r2SCAN predicts that substitutional Cu–V_Ni pair diffusion along the Σ3 (111)[11̄0] symmetric tilt grain boundary in CsCl-type NiAl (remark: not checked against measurements) has a defect segregation energy, E_seg, from the NiAl bulk to the boundary (negative for attraction) of -0.42 eV.